DFT results

* chlorine substituting for oxygen in amorphous InGaZnO4, Fermi level at the conduction-band minimum, relative to ½Cl2 and ½O2: r²SCAN (remark: a learned potential made the glass; not checked against measurements) σ of the defect formation energy E^f over all sampled sites for q = +1 0.60 eV